Computed values

4H-silicon carbide, Ga substituting for C, 4H, C(h) site, charge state +2, 3 unpaired electrons; HSE06 (remark: its small supercell probably lowers the symmetry; from a small supercell, whose images affect the defect strongly); distance from Ga to Si (the 3 nearest Si): 2.24 Å; stretching force constant between Ga and Si (the 3 nearest Si): 11.8 eV/Å²; distance from Ga to Si (the 4th nearest Si): 2.25 Å; stretching force constant between Ga and Si (the 4th nearest Si): 11.0 eV/Å²